Compound & Symmetry & Case & Theory & Remark & Substitution energy [eV] \\
\hline
BaSr4Zn & P4/mmm & Ga substituting for Zn, 1 in 4 & r²SCAN & doubtful & -0.56 \\
HfTaNb & P3m1 & Ti substituting for Nb, 1 in 9 & r²SCAN & - & 0.08 \\
Zr₃Ir₂NiZnAl₂ & Cm & Ti-for-Zr substitution (TiZr) (site 1 of 2), substitution level 1/9 & LDA & doubtful: it includes the strain energy of another functional's geometry & 0.39 \\
UFe2P2 & I4/mmm & Co substituting for Fe, 1 in 10 & PET-OMat-S (machine-learned potential) & - & 0.08 \\
TaO2F & Ima2 & V substituting for Ta, 1 in 8 & GGA-PBEsol & - & 2.30 \\
Ni₃Si₄ & R3̄m & Al-for-Si substitution (AlSi) (6-fold site), substitution level 1/16 & LDA & doubtful: it includes the strain energy of another functional's geometry & -0.20 \\
hexagonal GeSb₄Te₇ & - & Sc-for-Sb substitution (ScSb) (site 1 of 2), substitution level 1/12 & GGA-PBEsol & doubtful: it includes the strain energy of another functional's geometry & -2.45 \\
fluorite-type PtSn₂ & Fm3̄m & W-for-Pt substitution (WPt), substitution level 1/8 & r²SCAN+SOC & doubtful & 3.18 \\
Hf₃GeCN & P3̄m1 & As-for-Ge substitution (AsGe), substitution level 1/6 & SevenNet-0 (machine-learned potential) & - & -0.33 \\
cubic perovskite BaNbO₃ & - & Cd-for-Nb substitution (CdNb), substitution level 1/8 & AM05 & doubtful: it includes the strain energy of another functional's geometry & 3.38 \\
Ta4Mo3 & R3m & W substituting for Mo (next to 1 Mo and 7 Ta), 1 in 12 & HSE & doubtful: it includes the strain energy of another functional's geometry & 0.19 \\
Ta₆Mo & R3̄m & W-for-Ta substitution (WTa) (next to 3 Mo and 11 Ta), substitution level 1/24 & r²SCAN & - & 0.03 \\
PbSn4Te5 & C2/m & Ag substituting for Sn (site 2 of 2), 1 in 12 & r²SCAN & doubtful: it includes the strain energy of another functional's geometry & 0.43 \\
CdZn5S2Se4 & P1 & As substituting for Se (site 2 of 4), 1 in 8 & r²SCAN & doubtful: it includes the strain energy of another functional's geometry & 2.08 \\
MgPtCu₄ & F4̄3m & Ag-for-Mg substitution (AgMg), substitution level 1/4 & r²SCAN & - & 1.20 \\
chalcopyrite AgInTe₂ & - & Sb-for-In substitution (SbIn), substitution level 1/10 & r²SCAN+rVV10 & - & 1.81 \\
Sc₂C & P3̄m1 & B-for-C substitution (BC), substitution level 1/9 & LDA & doubtful: it includes the strain energy of another functional's geometry & 1.46 \\
Ga₄AlPSb₄ & R3m & Cd-for-Ga substitution (CdGa) (site 3 of 4), substitution level 1/12 & HSE & - & 0.96 \\
AgCuSb & P4/nmm & As substituting for Sb, 1 in 8 & HSE & doubtful: it includes the strain energy of another functional's geometry & 0.19 \\
Sn₂Si₃ & Cm & In-for-Sn substitution (InSn) (site 1 of 4), substitution level 1/12 & PET-OMAD-S (machine-learned potential) & - & 0.28 \\
cubic TiS2 & Fd-3m & Hf substituting for Ti, 1 in 16 & r²SCAN & - & -0.80 \\
juangodoyite Na2CuC2O6 & P21/c & Mg substituting for Na, 1 in 8 & GGA-PBEsol & - & -1.20 \\
monazite-type BiPO₄ & P2₁/c & As-for-P substitution (AsP), substitution level 1/4 & r²SCAN & doubtful & 4.03 \\
MoCuAl4 & I4/mmm & Ge substituting for Al, 1 in 16 & MACE-MPA-0 (machine-learned potential) & - & 0.32 \\
Ba₂Mg₄In₃Ga & C222 & Sn-for-In substitution (SnIn) (4-fold site), substitution level 1/9 & PET-OMat-S (machine-learned potential) & - & -0.44 \\
Sc₅Ga₃ & C2/m & Ge-for-Ga substitution (GeGa) (site 2 of 2), substitution level 1/12 & r²SCAN & doubtful & -0.90 \\
CaOBr & - & Cl-for-Br substitution (ClBr) in a sheet, substitution level 1/8 & MACE-MPA-0 (machine-learned potential) & - & -0.46 \\
ZnPbTi₄N₂ & P6̄m2 & Co-for-Ti substitution (CoTi) (site 2 of 2), substitution level 1/16 & HSE & doubtful: it includes the strain energy of another functional's geometry & 3.01 \\
Mg₂Zn₄S₃Se₃ & Pm & Cl-for-Se substitution (ClSe) (site 3 of 3), substitution level 1/6 & HSE & - & 1.56 \\
W₄Ag & I4/m & Pd-for-Ag substitution (PdAg), substitution level 1/5 & SCAN & doubtful: it includes the strain energy of another functional's geometry & -1.23 \\
SrCuO2 & Cmcm & Al substituting for Cu, 1 in 8 & HSE & doubtful: it includes the strain energy of another functional's geometry & -4.58 \\
Si₆C & R3m & S-for-C substitution (SC) (site 1 of 2), substitution level 1/8 & r²SCAN & - & -2.52 \\